When MgCdTe2 in P3m1 is calculated with r2SCAN and r2SCAN+rVV10 (remark: signs depend on the cell's orientation), the Pockels coefficient (r33) is 3.02 pm/V, the Pockels coefficient (r22) is 2.10 pm/V, the Pockels coefficient (r13) is -1.83 pm/V and the Pockels coefficient (r51) is -1.68 pm/V.

When electrons in Ba3SrZn2W2O12 in R3m is calculated with r2SCAN + SOC, the Seebeck coefficient at 900 K (doping 1e+18 per cm³) is -793 μV/K, the Seebeck coefficient at 900 K (doping 1e+19 per cm³) is -595 μV/K, the Seebeck coefficient at 900 K (doping 1e+20 per cm³) is -396 μV/K and the Seebeck coefficient at 900 K (doping 1e+21 per cm³) is -200 μV/K.